Computed values

We ran r²SCAN on Ca4Mg2SbAsBi2 (space group Cm, monoclinic) and found that its V/N is 29 Å³/atom.